First-principles data

1. gas-phase dissociative electron attachment e⁻ + GeMeF3 → GeF3⁻ + CH3: CCSD(T)//ωB97X-D3(BJ) (remark: not checked against measurements) thermochemical threshold energy at 0 K 0.00 eV
2. the gas-phase dissociative ionization e⁻ + SO(OH)2 → SO(OH) + OH⁺ + 2 e⁻, parent molecule: sulfurous acid: B2GP-PLYP-D3(BJ)//ωB97X-D3(BJ) (remark: not checked against measurements) thermochemical threshold energy at 0 K 15.95 eV
3. CeO2 [Fm-3m], fluorite-type structure, in tension along [110], other stresses relaxed: r²SCAN (remark: past the first instability in r2SCAN) lowest phonon frequency (over a small supercell's wavevectors without the translations, negative if imaginary, at 15% tensile strain) -1.17 THz, lowest phonon frequency (over a small supercell's wavevectors without the translations, negative if imaginary, at 22.5% tensile strain) -4.34 THz
4. surface reaction SiCl3N(C(CH3)(NCH(CH3)2))(CH(CH3)2)(ads) → iPr-amd(ads) + SiCl3(ads) on NiSi2(111) with Si termination, iPr-amd: N,N'-diisopropylacetamidinate: RPBE//rev-vdW-DF2 (remark: the saddle is mainly another motion than the bond's breaking) energy of the transition state relative to the gas-phase reactant 2.47 eV
5. AlN [P6_3mc], ordered alloy with Y substituting for 1 of 6 Al atoms, wurtzite structure, neutral Al5YN6 cell of symmetry P31m, in tension along [0001], other stresses relaxed: r²SCAN true tensile stress (at 1% tensile strain) 2.90 GPa, true tensile stress (at 2.5% tensile strain) 7.29 GPa, true tensile stress (at 5% tensile strain) 14.5 GPa, true tensile stress (at 7.5% tensile strain) 21.2 GPa, true tensile stress (at 10% tensile strain) 27.1 GPa, true tensile stress (at 12.5% tensile strain) 31.7 GPa
6. In-Ga-Zn oxide (amorphous, 1:2:1 metal atomic ratio), Ga atom (bonded to 4 O; 2.69 Å from the defect) at interstitial H (charge -1; as a hydroxyl; nearest metals Zn at 2.4 Å, Ga at 2.5 Å, Zn at 2.6 Å, Ga at 2.7 Å and Zn at 2.7 Å): LAK on r2SCAN geometries (remark: such values missed their lab check; a learned potential made the glass; it may ionize in a larger cell; metals trap two of the electrons, and in HSE06 such forms are almost never as stable as charge +1) quadrupole coupling C_Q of ⁷¹Ga -14.7 MHz
7. (101) face of alpha-cristobalite SiO2 carrying 4.9 hydroxyls per square nanometre as single silanols, N atom (in C6H20HfLaN3O2; bonded to 2 C and Hf; one of 2 alike) of the adsorbed product of the step La-O-H* + Hf(NMe2)4 → La-O-Hf(NMe2)3* + HNMe2 (earlier: LaCp3 binds at O-H and loses Cp as CpH, then H2O replaces the grafted group's Cp with OH, releasing CpH (twice)), coverage 0.61 per nm²: r2SCAN on r2SCAN+rVV10 geometries (remark: the product may have lower forms; less sure, as electrons probably drifted into a level that the hole pulls down) Bader charge of N (with the core hole, counting its charge) -1.20 e, adsorbate's gain of Bader electrons with the core hole (which overstates the charge transfer) 0.08
8. cleavage of the TeH–vinyl bond upon electron attachment to the isolated molecule to give TeH and the C2H3⁻ anion: B2GP-PLYP-D3(BJ)//ωB97X-D3(BJ) (remark: not checked against measurements) thermochemical threshold energy at 0 K 1.97 eV
9. Si(100)-(2×1), with one H on each dimer atom, reaction Si-H* + Hf(MeCp)2Me2 → Si-Hf(MeCp)2Me* + CH4 (Hf(MeCp)2Me2 = dimethylbis(methylcyclopentadienyl)hafnium), 1.18 nm² cell, gas at 10 Pa: transition-state theory on r2SCAN+rVV10 (remark: this method missed its lab check on sticking probabilities; crowded by its periodic images) log10 of the net rate per site in s⁻¹, ignoring competing reactions (150 °C) -8.5, log10 of the net rate per site in s⁻¹, ignoring competing reactions (250 °C) -7.2, log10 of the net rate per site in s⁻¹, ignoring competing reactions (350 °C) -6.3, log10 of the net rate per site in s⁻¹, ignoring competing reactions (450 °C) -5.7
10. In-Ga-Zn oxide (amorphous, 2:1:2 metal atomic ratio), In atom (bonded to 4 O; 3.49 Å from the defect) at an O vacancy (charge 0; the missing O was bonded to 1 In, 1 Ga and 1 Zn; nearest metals Ga at 1.6 Å, Zn at 1.6 Å, In at 2.0 Å, In at 3.5 Å and Ga at 3.6 Å): r²SCAN (remark: not checked against measurements; a learned potential made the glass; with the core hole its sign may differ) initial-state In 1s binding-energy shift (relative to its element's mean in the defect-free film) -0.01 eV, initial-state In 1s binding-energy shift (relative to the same atom without the defect) 0.05 eV
11. SiBrI2 adsorbed on the Si-terminated TiSi(210) surface (b < c < a): rev-vdW-DF2 (remark: this method missed its lab check; some starts fell apart, so it may be short-lived) formation energy (against HBr(g), SiH4(g), HI(g) and H2(g)) -4.38 eV
12. gaseous ZnBr2⁻, doublet, anion of: zinc dibromide: ωB97X-D3(BJ) Zn-Br distance (center to ligand) 2.425 Å, Br-Zn-Br angle 117 degrees
13. the gas-phase dissociation RuF2(OH)⁺ → RuF(OH)⁺ + F: ωB97M-V//ωB97X-D3(BJ) (remark: not checked against measurements; a ground state's spin is unsure) dissociation energy at 0 K 3.18 eV
14. otherwise H-covered GaN(0001), reaction CH3* + H* → CH4(g) (recombinative desorption) at two neighbouring top atoms (Sc-CH3 and Ga-H), H on three top atoms in four, 1.05 nm² cell: HSE06-D3(BJ)//r2SCAN+rVV10 (remark: r2SCAN+rVV10 missed its lab check on barriers) activation barrier 1.49 eV
15. originally adsorbate-free bixbyite In2O3(111) following oxygen-to-bromine exchange (1.7 O removed per nm², 2 Br added per O removed), 1.78 nm² cell: rev-vdW-DF2//r2SCAN+rVV10 shift of the vacuum level from the unmodified surface (against the potential deep in the slab) 0.41 eV
16. gas-phase reaction Ga(NEt2)3 + H2S → Ga(NEt2)2(SH) + HNEt2: ωB97M(2)//PBE0-D3(BJ) (remark: not checked against measurements) reaction enthalpy at 298 K -61.8 kJ/mol
17. non-crystalline HfO2 with 6.7 surface OH groups per square nanometer, reaction RuCp2 → Ru(C5H5)* + C5H5* (RuCp2 = bis(cyclopentadienyl)ruthenium), 1.19 nm² cell, gas at 10 Pa: transition-state theory on optB88-vdW//r2SCAN+rVV10 (remark: r2SCAN+rVV10 missed its lab check on sticking probabilities; a higher saddle may lie on the way; a lower path may exist; crowded by its periodic images; one patch of a glass that a learned potential made; the saddle covers only part of the step; the saddle may be that of another motion; with estimated vibrations) log10 of the rate constant of the reaction from the adsorbed state in s⁻¹ (250 °C) -13.4
18. elementary step C2H2* → CHC* + H* on the Si-terminated (011) surface of IrSi (axes b < a < c): rev-vdW-DF2 (remark: not checked against measurements) reaction energy (each species adsorbed separately) 0.57 eV
19. gas-phase dissociation dmamp → (CH3)2NCH2C(O)CH3 + CH3, parent molecule: 1-dimethylamino-2-methyl-2-propoxyl radical: B2GP-PLYP-D3(BJ)//ωB97X-D3(BJ) (remark: not checked against measurements) bond dissociation energy at 0 K -0.01 eV
20. tetragonal (P42/nmc) ZrO2 with Sn on 3.12% of the cation sites, stress-free, one quasi-random Zr31SnO64 cell: r2SCAN+rVV10 volume per cation site 33.62 Å³
21. freestanding (11-20)-oriented α-Al2O3 (corundum structure, R-3c) film 6 cation layers thick, indexed on a 4.8 × 4.8 × 13.0 Å cell, with 2 NH3 taken up on each face per 36 Å² cell: r2SCAN+rVV10 (remark: not checked against measurements; the lowest empty level may be a vacuum state; sensitive to the arrangement of H; the k-mesh can miss a band edge) electron affinity (mean of both faces) 0.57 eV, calculated band gap (counting any surface states) 4.38 eV
22. In-Ga-Zn oxide (amorphous, 10:1:1 metal atomic ratio), O atom (bonded to 4 In; 3.90 Å from the defect) at interstitial H (charge +1; as a hydroxyl; nearest metals In at 2.5 Å, In at 2.6 Å, In at 2.8 Å, In at 2.9 Å and In at 2.9 Å): HSE06 on r2SCAN geometries (remark: such values missed their lab check; a learned potential made the glass; the structure isn't a minimum in HSE06; includes a lasting rearrangement of the glass) quadrupole coupling C_Q of ¹⁷O 1.80 MHz
23. Mg on the Ni site at the (110) twin boundary in MnP-type NiSi, one solute atom per 0.68 nm²: GGA-PBEsol (remark: not checked against measurements) segregation energy from a substitutional site in bulk NiSi (negative if bound) (most stable site) -0.80 eV
24. an isolated pair of neutral Mg and Cl atoms, lowest electronic state found, relative to the separate atoms: scalar-relativistic MP2 (remark: not checked against measurements) interaction energy (0.4 Å apart) 996.9 eV, interaction energy (0.45 Å apart) 755.1 eV, interaction energy (0.5 Å apart) 558.1 eV, interaction energy (0.6 Å apart) 314.3 eV, interaction energy (0.7 Å apart) 188.9 eV, interaction energy (0.8 Å apart) 120.6 eV